DFT (PBEsol) predicts that Hg3SSeTe in Imm2 has a lowest zone-center optical phonon frequency (negative if imaginary) of 16.36 cm^-1, an average lattice thermal conductivity at 300 K of 0.546 W/(m·K) and an average lattice thermal conductivity of the isotopically pure crystal at 300 K of 0.547 W/(m·K).

GW (G0W0 from PBEsol) gives NbLaSe4 in I4_1/a a calculated VBM–CBM gap of 1.66 eV.

DFT (r2SCAN) predicts that Mn2SnO4 in Cmmm has a volume of 12.7 Å³ per atom.

DFT (PBEsol) gives GaAg2YS4 in I-4 (remark: without LO-TO splitting) a top zone-centre optical mode of 339 cm^-1.